1. NaPbCuF6 (space group P312): HSE calculated electronic band gap 2.31 eV
2. Ba2PdAs3 (space group Fmmm): HSE calculated electronic band gap 0.00 eV
3. brackebuschite (Pb2MnV2O8(OH)): HSE calculated electronic band gap 2.56 eV
4. CeMg2Ni9 (space group R-3m): r²SCAN calculated electronic band gap 0.00 eV